Simulation summary

When boron ingress at the Al/Ru-terminated (110) face of RuAl (1.3 B atoms per nm², from the lowest-energy adsorption site to the lowest-energy subsurface site at depth ≤ 2.15 Å) is calculated with RPBE on rescaled rev-vdW-DF2 geometries (remark: not checked against measurements), the effective barrier for the overall process, ZPE not included is 0.84 eV.
We ran rev-vdW-DF2//r2SCAN+rVV10 on the ligand transfer F* + SiCl3(CH3) → Cl* + SiFCl2(CH3), which hands Cl to a top Li atom (originally bonded to 5 F) on (100) LiF surface (1.18 nm² supercell) (remark: r2SCAN+rVV10 missed its lab check on barriers; a lower path may exist; the product has a lower form) and found that its overall barrier including desorption (largest rise from any state to a later one) is 1.65 eV.
When inward migration of C at the mixed Si/Ti-terminated (131) surface of C54-TiSi₂ (axes a < b < c, 1.4 C atoms/nm², from its most stable site up to 2.15 Å deep to that 2.15 to 4.3 Å deep) is calculated with BEEF-vdW on rescaled rev-vdW-DF2 geometries (remark: not checked against measurements; a host atom moved far off its site), the effective barrier for the overall process, ZPE not included is 1.42 eV.
When the reaction B2H6(g) → BH3* + BH3(g) (dissociative adsorption; one BH3 stays on the Si atom) at the two atoms of one dimer (bare Si and bare Ge) on Si(001)-(2×1) with all other surface sites capped by H (2.36 nm² supercell) is calculated with HSE06-D3(BJ)//r2SCAN+rVV10 (remark: r2SCAN+rVV10 missed its lab check on barriers; a lower path may exist; no saddle was found; the path ends above the lowest product, and the step's own rise may be far lower), the overall energy barrier including desorption (largest rise from any state to a later one) is 1.15 eV.
We ran HSE06-D3(BJ)//r2SCAN+rVV10 with a CCSD(T) cluster correction on the etch step (*O)2SiF2 + HF(g) + H2O(g) → (*O)SiF3 + *OH + H2O(g) (HF breaking the Si-O back bond, with H2O as the proton's relay; once the site has reacted with 2 HF) on bare α-quartz SiO2(0001), closed by siloxane bridges (1.44 nm² cell) (remark: r2SCAN+rVV10 missed its lab check on barriers; a better way to the gas may need less) and found that its overall energy barrier (largest increase from any state to a subsequent one, including desorption) is 0.54 eV.
When inward migration of sulfur at the stepped (211) surface of iridium (1.4 S atoms per nm², from the lowest-energy adsorption site to the lowest-energy subsurface site at depth ≤ 2.15 Å) is calculated with r2SCAN+rVV10 on rescaled rev-vdW-DF2 geometries (remark: not checked against measurements; the saddle leads to a state with a displaced host atom), the effective barrier for the overall process, ZPE not included is 4.30 eV.
We ran RPBE on rescaled rev-vdW-DF2 geometries on O ingress at the Si-terminated (011) face of IrSi (lattice setting b < a < c, most weakly held atom of the O overlayer at 10.2 × 10¹⁴ atoms/cm² (8 per cell), the remaining atoms left on the surface, initial state the most stable surface site, final state the most stable site at depth ≤ 2.15 Å) (remark: not checked against measurements; the layer reconstructs the surface, and other reconstructions may be lower; a whole plane shifted sideways, so it may depend on the slab's size; the highest saddle may be that of a move along the surface; the saddle leads to a state with a displaced host atom) and found that its effective barrier for the overall process, ZPE not included is 2.55 eV.
When the ligand transfer F* + SiCl2(CH3)2 → Cl* + SiFCl(CH3)2, which hands Cl to a top In atom (originally bonded to 6 F) on (011̄2) InF₃ surface (1.17 nm² supercell) is calculated with r2SCAN+rVV10 (remark: this method missed its lab check on barriers; a more strongly bound state lies off this path), the overall barrier including desorption (largest rise from any state to a later one) is 0.44 eV.
When the reaction O-H* + TaCl5 → O-TaCl4* + HCl (first ligand exchange) on hydroxylated monoclinic HfO2(-111), with 2.3 terminal OH and 2.3 bridging OH per nm² (1.31 nm² cell) is calculated with rev-vdW-DF2//r2SCAN+rVV10 (remark: r2SCAN+rVV10 missed its lab check on barriers; other bonds change too; the path ends above the lowest product, and the step's own rise may be far lower; the saddle may be that of another motion), the overall energy barrier including desorption (largest rise from any state to a later one) is 1.64 eV.
When the reaction O-H* + Zr(NMe2)4 → O-Zr(NMe2)3* + HNMe2 (first ligand exchange) on hydroxylated monoclinic ZrO₂(1̄11) with 4.5 bridging OH/nm² (1.33 nm² supercell) is calculated with rev-vdW-DF2//r2SCAN+rVV10 (remark: r2SCAN+rVV10 missed its lab check on barriers; a higher saddle may lie on the way; a lower path may exist; the path ends above the lowest product, and the step's own rise may be far lower), the overall energy barrier including desorption (largest rise from any state to a later one) is 0.59 eV.
When inward diffusion of N at the Cu(100) surface (the most weakly bound atom of an adsorbed layer of 5.1 N atoms/nm² (3 per cell), with the others left on the surface, from its most stable site on the surface to that up to 2.15 Å deep) is calculated with RPBE on rescaled rev-vdW-DF2 geometries (remark: not checked against measurements; metastable, as a structure with two adatoms bonded lies lower), the effective barrier for the overall process, ZPE not included is 1.48 eV.
We ran rev-vdW-DF2//r2SCAN+rVV10 on the etch step *RuO2 + *F → RuO2F(g) (the Ru is an adatom, and takes F from the terrace) on Ru(101̄0) whose terrace holds 1.1 F atoms per nm² (0.92 nm² supercell) (remark: not checked against measurements; its electronic state is in doubt; r2SCAN+rVV10's magnetism here may be an artefact; the open-shell product is less sure) and found that its overall barrier including desorption (largest rise from any state to a later one) is 6.33 eV.
When the reaction Ge-H* + Ti(OiPr)4 → Ge-OiPr* + TiH(OiPr)3 (ligand's swap with surface hydrogen) on Ge(100)-(2×1)-H with singly H-terminated dimer atoms (1.28 nm² supercell) is calculated with r2SCAN+rVV10 (remark: not checked against measurements), the overall energy barrier including desorption (largest rise from any state to a later one) is 2.13 eV.
We ran BEEF-vdW on rescaled rev-vdW-DF2 geometries on outward diffusion of N at the Al/Ni-terminated NiAl(110) surface (the most weakly bound atom of an adsorbed layer of 5.7 N atoms/nm² (4 per cell), with the others left on the surface, from its most stable site up to 2.15 Å deep to that on the surface) (remark: not checked against measurements) and found that its effective barrier for the overall process, ZPE not included is 0.95 eV.
We ran rev-vdW-DF2 on O ingress at the Si-terminated (101̄2) face of NbSi₂ (10 O adatoms per cell (9.8 per nm²), the least tightly bound one going from its lowest-energy adsorbed state to its lowest-energy absorbed state up to 2.15 Å deep, the rest staying on the surface) (remark: not checked against measurements; the layer reconstructs the surface, and other reconstructions may be lower; metastable, as a structure with one of the layer's atoms under the surface lies lower; the saddle leads to a state with another adatom moved) and found that its effective barrier for the overall process, ZPE not included is 2.29 eV, its zero-point energy correction to the barrier is -0.02 eV and its rate prefactor ν at 300 °C is 7.1e+12 s⁻¹.
We ran BEEF-vdW on rescaled rev-vdW-DF2 geometries on outward diffusion of N at the Sc-terminated ScSi(010) surface (axes c < a < b, 1.7 N atoms/nm², from its most stable site 2.15 to 4.3 Å deep to that up to 2.15 Å deep) (remark: not checked against measurements; run without spin, though it may be magnetic) and found that its effective barrier for the overall process, ZPE not included is 1.00 eV.